Simulation summary

MgCd₂S₃ in P3m1, #156, (0001) in-plane biaxial strain of +3.6% | DFT-LDA | calculated band gap: 1.2 eV